DFT-PBE predicts that PtMn3 in Pm-3m (remark: not the ground state) has a magnetic moment of 0.51 μB per atom.